Computed values

Crystal, Case, Functional, Remark, "Zn 2p3/2 binding energy (referenced to the vacuum level of the adsorbate-free surface, calibrated to one measured line) [eV]"
"hydroxylated wurtzite ZnO(0001), with 5.6 bridging OH per nm²", "surface Zn atom (bonded to 3 O, and to Cl of the adsorbate; 1.5 Å below the adsorbate-free surface's top heavy atom) beside intact adsorbed SiH2Cl2, coverage 0.92 per nm²", r²SCAN ΔSCF on r²SCAN+rVV10 geometries, "its lab check passed, but had no case like this; the slab has an unscreened polarization field; the slab's own field lowers the top's lines by roughly 0.2 eV against the substrate's; its calibration, in a metal, may not carry over; at best metastable, as a reacted form is lower; a bond of the surface opens", 1024.52